{"formula": "orthorhombic Hf₃CoPd₂Ge₃", "sg": "#38", "case": "(010) surface plane, film 11.8 angstroms in thickness", "xc": "r2SCAN meta-GGA", "DOS near EF (about ±0.2 eV) [states/eV per atom]": 0.459}
{"formula": "cubic CuNi₇", "sg": "#225", "case": "Al substituting for Ni (next to 12 Ni), site fraction 1/28", "xc": "GGA-PBEsol", "energy of substitution [eV]": -1.56}
{"formula": "Si₃N₄", "case": "thin film exposing the (0001) face, roughly 7 Å in thickness, outermost N sites occupied by P", "xc": "GGA-PBEsol", "CBM depth below vacuum [eV]": 4.36}
{"formula": "cubic ordered Zn₀.₇₅Cd₀.₂₅S", "sg": "#215", "xc": "GGA-PBEsol", "mixing enthalpy with respect to F4̄3m CdS and F4̄3m ZnS [meV per atom]": 14.85}